DFT (PBEsol) predicts that CrB-type ZrAl in Cmcm (remark: not checked against measurements) has a λ_ep of 0.496, an electron–phonon transport coupling parameter λ_tr for current along a of 0.674, a λ_tr along the b axis of 0.517, a λ_tr,c of 0.498 and an ω_log of 15.2 meV.

ωB97M-V//ωB97X-D3(BJ) predicts that gaseous Y(SiH3)Cl2 (name: dichloro(silyl)yttrium) has an yttrium 4d content of the orbital containing the added electron in the relaxed negative ion of 39 %, an yttrium 5s content of the orbital containing the added electron in the relaxed negative ion of 37 %, a fraction of the relaxed anion's excess-electron orbital outside the occupied free-atom shells of 20 % and an RMS orbital radius of the additional electron in the relaxed negative ion of 2.1 Å.

r²SCAN on r²SCAN+rVV10 geometries gives a Cl atom (in ClMoO2; bonded to Mo) of reacted MoO2Cl2 (split into ClMo (on Mo), 2 × O (on Mo) and Cl (on Mo)) on pristine molybdenum (110) substrate (coverage 0.89 per nm²) (remark: other products may be lower; a charge-transfer final state, so the main line may lie higher) a q_Bader(Cl) with the core hole (hole charge included) of 0.01 e and an increase in the adsorbate's Bader electron population with the core hole (an overestimate of the charge transfer) of 0.83.

DFT (r2SCAN) gives the Zn–N complex (Zn_Si–N_Si) in diamond cubic Si (charge -1) (remark: such values missed their lab check; one k-point can split like atoms by about 0.3 eV; the frozen core may make Si's shifts 10 to 20% too large) an initial-state Si 2p core-level shift ΔE_B with respect to the perfect crystal for the atom at 2.5 Å from the defect centre of 0.74 eV, an initial-state Si 2p core-level shift (CLS) in binding energy vs. pristine bulk, mean over 2 atoms 2.6 Å from the defect centre of 0.76 eV, an initial-state Si 2p core-level shift (CLS) in binding energy vs. pristine bulk, mean over 3 atoms 3.1 Å from the defect centre of -0.93 eV, an initial-state Si 2p core-level shift (CLS) in binding energy vs. pristine bulk, mean over 5 atoms 3.8 Å from the defect centre of -0.11 eV, an initial-state Si 2p core-level shift (CLS) in binding energy vs. pristine bulk, mean over 2 atoms 4.1 Å from the defect centre of -0.41 eV and an initial-state Si 2p core-level shift (CLS) in binding energy vs. pristine bulk, mean over 3 atoms 4.7 Å from the defect centre of -0.22 eV.

ωB97M-V//ωB97X-D3(BJ) gives gas-phase RhH(PF3)4 fragmenting into Rh(PF3)4 and atomic hydrogen (remark: not checked against measurements) a bond dissociation energy at 0 K of 3.25 eV.

r²SCAN on r²SCAN+rVV10 geometries gives an N atom (in a molecule with no bond to the surface; bonded to 2 N; accepting 2 H bonds from O) of intact adsorbed benzotriazole on silanol-terminated SiO2 (α-cristobalite, (101) face) with 4.9 single ≡Si–OH sites per nm² (coverage 0.61 per nm²) a Q_Bader of N (ground state) of -0.09 e, a q_Bader(N) with the core hole (hole charge included) of -0.37 e and an increase in the adsorbate's Bader electron population with the core hole (an overestimate of the charge transfer) of 0.10.

HISS gives the oxygen vacancy after F addition in the near-interface region of Al2O3 (amorphous) on In2O3(001) (bixbyite) (1.9 Å into the amorphous Al2O3 from interface 1) (remark: one site in one model; includes a wider rearrangement of the stack; a lower structure may be missing; not checked against measurements) a passivation reaction energy with respect to F2 molecules, with the Fermi level at midgap of bixbyite In2O3 (negative = exothermic) of -2.54 eV and a passivation reaction energy (negative if exothermic) from HF, releasing 1/2 H2 (Fermi level at mid-gap of bixbyite In2O3) of 0.50 eV.

HSE06 on r²SCAN geometries predicts that an O atom (neighbours Zn at 1.93 Å (which has 4 O), Zn at 1.98 Å (4 O), Zn at 2.05 Å (4 O), In at 2.22 Å (6 O); 2.14 Å from the defect) at an O vacancy (charge +2; the missing O was bonded to 3 In and 1 Zn; nearest metals Zn at 1.7 Å, In at 2.6 Å, In at 2.7 Å, In at 2.8 Å and Zn at 3.2 Å) in a-InZnO (In:Zn = 1:3) (remark: such values missed their lab check; a learned potential made the glass; includes a lasting rearrangement of the glass) has a NQCC C_Q for ¹⁷O of 2.04 MHz and a quadrupolar asymmetry parameter η_Q of 0.29.